Ba₃PAs in Cmmm, #65, Sn_{As} (4-fold site), substitution level 1/6 by SOGGA (remark: doubtful: the moment doesn't fit the electron count, so bands are partly filled on this k-mesh) -> calculated HOMO-LUMO energy gap ΔE_HL 0.000 eV
ordered In₀.₆Ga₀.₄As₀.₈Sb₀.₂ in Cm, #8 by MS2 (remark: doubtful: the k-points may have missed a band edge, or a crossing of bands) -> calculated HOMO-LUMO energy gap ΔE_HL 0.080 eV
ZrI₂Cl in Amm2, #38, Te_{I} (site 2 of 3), substitution level 1/16 by HSE06+D3(BJ) -> calculated HOMO-LUMO energy gap ΔE_HL 0.000 eV
ordered GaTe₀.₃₇₅Se₀.₆₂₅ in P3m1, #156, P_{Se} (site 5 of 5), 20% P-doped by HSE06+D3(BJ) -> calculated HOMO-LUMO energy gap ΔE_HL 0.000 eV
VCrCsCl₆ in P312, #149 by HISS -> calculated HOMO-LUMO energy gap ΔE_HL 2.812 eV, maximum spin magnetic moment on a single atom 2.944 μB
CsRbCdHgSb2 in P3m1, Ga substituting for Hg, 1 in 4 by HSE06 hybrid DFT -> calculated HOMO-LUMO energy gap ΔE_HL 0.000 eV
AgCuZnSnTe4 in I-4, Bi substituting for Sn, 1 in 4 by SOGGA11 -> calculated HOMO-LUMO energy gap ΔE_HL 0.000 eV
wurtzite InN, Nb_{In}, substitution level 1/18 by DFT (PBEsol) -> calculated HOMO-LUMO energy gap ΔE_HL 0.000 eV
SiO₂ in Pnnm, #58, N_{O} (site 1 of 3), 6.25% N-doped by DD-RSH-CAM -> calculated HOMO-LUMO energy gap ΔE_HL 7.226 eV, total spin moment per cell 1 μB, maximum spin magnetic moment on a single atom 0.642 μB
In₇P₄As₃ in R3m, #160 by PBEsol+D3(BJ) -> calculated HOMO-LUMO energy gap ΔE_HL 0.000 eV
ordered MoS₀.₅Te₁.₅ in P6̄m2, #187, V_{Mo}⁰ (site 2 of 3), supercell size: 36 atoms by DFT-LDA -> calculated HOMO-LUMO energy gap ΔE_HL 0.000 eV
chalcopyrite GaAgS₂, Ru_{Ga}, substitution level 1/10 by r2SCAN+D3(BJ) -> calculated HOMO-LUMO energy gap ΔE_HL 0.103 eV